First-principles data

We ran DFT (LDA) on 1T-SnSe$_2$ (+1.8% shear strain between [1-100] and [0001]) and found that its lowest Γ-point phonon frequency excluding acoustic modes (imaginary reported as negative) is 129.8 1/cm.
We ran SevenNet-l3i5 (machine-learned potential) on CaBe2Ge2-type Ni$_2$ThP$_2$ and found that its lowest Γ-point phonon frequency excluding acoustic modes (imaginary reported as negative) is 67.41 1/cm.
When ε-InSe is calculated with DFT (LDA), the lowest Γ-point phonon frequency excluding acoustic modes (imaginary reported as negative) is 18.04 1/cm.
We ran PBE+D3(BJ) on 1T-HfSe$_2$ (+1% biaxial strain in the (0001) plane, other dimensions held) and found that its lowest Γ-point phonon frequency excluding acoustic modes (imaginary reported as negative) is 98.81 1/cm.
We ran SevenNet-0+D3(BJ) (machine-learned potential) on ordered MoSe$_{1.75}$Te$_{0.25}$ in #6 and found that its lowest Γ-point phonon frequency excluding acoustic modes (imaginary reported as negative) is 15.96 1/cm.
When Pb$_2$MgS$_2$Se in #71 is calculated with DFT-PBE, the lowest Γ-point phonon frequency excluding acoustic modes (imaginary reported as negative) is 37.09 1/cm, the mean clamped-ion dielectric constant is 11.73 and the static refractive index n(0) averaged over directions is 3.425.
When vacancy-ordered double perovskite SnCs$_2$Cl$_6$ (+0.8% uniaxial strain along [001]) is calculated with DFT-PBEsol, the lowest Γ-point phonon frequency excluding acoustic modes (imaginary reported as negative) is 45.22 1/cm, the mean clamped-ion dielectric constant is 2.967 and the static refractive index n(0) averaged over directions is 1.723. In the lab, unstrained SnCs2Cl6 (cubic, Fm-3m) shows a refractive index of 1.672 (at 589 nm).
We ran PBE+D3(BJ) on CuAu-ordered In$_{0.5}$Ga$_{0.5}$Sb in #115 (+1% biaxial strain in the (001) plane, other dimensions held) and found that its lowest Γ-point phonon frequency excluding acoustic modes (imaginary reported as negative) is 40.65 1/cm.
When PtHgSe2 in C2/m is calculated with PET-MAD-S 1.6 (machine-learned potential) (remark: doubtful: it relaxed to a cell whose proportions differ from the given one's by over 8%), the lowest Γ-point phonon frequency excluding acoustic modes (imaginary reported as negative) is 50.89 1/cm.
We ran PET-OMat-S (machine-learned potential) on a two-dimensional crystal of MoTe$_2$ and found that its lowest Γ-point phonon frequency excluding acoustic modes (imaginary reported as negative) is 114.7 1/cm.
When MgZnO2 in P3m1 (-1% uniaxial strain along [0001]) is calculated with DFT-PBE, the lowest Γ-point phonon frequency excluding acoustic modes (imaginary reported as negative) is 131.1 1/cm and the mean clamped-ion dielectric constant is 3.767.
We ran DFT-r2SCAN on a two-dimensional crystal of ordered W$_{0.5}$Mo$_{0.5}$Te$_2$ and found that its lowest Γ-point phonon frequency excluding acoustic modes (imaginary reported as negative) is 74.22 1/cm.
When LiBSiO4 in I-4 is calculated with DFT-PBEsol, the lowest Γ-point phonon frequency excluding acoustic modes (imaginary reported as negative) is 259.7 1/cm, the mean clamped-ion dielectric constant is 2.752, the static refractive index n(0) averaged over directions is 1.659 and the double refraction (n$_e$ − n$_o$) is 0.012.
We ran GFN1-xTB (tight binding) on GaB$_3$N$_2$P$_2$ in #25 (remark: doubtful: it relaxed to a cell whose proportions differ from the given one's by over 8%) and found that its lowest Γ-point phonon frequency excluding acoustic modes (imaginary reported as negative) is -225.8 1/cm.
When CuI in P4/nmm (+2% uniaxial strain along [110], other dimensions held) is calculated with PET-OMAD-S+D3(BJ) (machine-learned potential), the lowest Γ-point phonon frequency excluding acoustic modes (imaginary reported as negative) is 14.57 1/cm.
When YGaN2 in P4/mmm is calculated with PET-MAD-S 1.6 (machine-learned potential), the lowest Γ-point phonon frequency excluding acoustic modes (imaginary reported as negative) is -244.9 1/cm.
When InZn$_2$N in #63 is calculated with PET-MAD-S 1.6 (machine-learned potential), the lowest Γ-point phonon frequency excluding acoustic modes (imaginary reported as negative) is -49.82 1/cm.
We ran Stillinger-Weber (force field) on zinc-blende CdTe in F-43m (-3% biaxial strain in the (001) plane) and found that its lowest Γ-point phonon frequency excluding acoustic modes (imaginary reported as negative) is 205.3 1/cm.
We ran SevenNet-l3i5 (machine-learned potential) on PbAgAs in #131 and found that its lowest Γ-point phonon frequency excluding acoustic modes (imaginary reported as negative) is -54.23 1/cm.
We ran MACE-MPA-0 (machine-learned potential) on Cu2MgSiS4 in P-3m1 and found that its lowest Γ-point phonon frequency excluding acoustic modes (imaginary reported as negative) is 11.29 1/cm.
When NaSbO2 in P4mm is calculated with DFT-PBEsol, the lowest Γ-point phonon frequency excluding acoustic modes (imaginary reported as negative) is 187.5 1/cm.
When ScAgO$_2$ in #156 is calculated with DFT (LDA), the lowest Γ-point phonon frequency excluding acoustic modes (imaginary reported as negative) is 26.28 1/cm.
When 2H-WSe$_2$ (+1% biaxial strain in the (0001) plane) is calculated with GFN1-xTB (tight binding), the lowest Γ-point phonon frequency excluding acoustic modes (imaginary reported as negative) is 21.52 1/cm.
We ran DFT-r2SCAN on ordered Ga$_{0.5}$Al$_{0.5}$P in #156 (-1.6% uniaxial strain along [0001]) and found that its lowest Γ-point phonon frequency excluding acoustic modes (imaginary reported as negative) is 95.64 1/cm.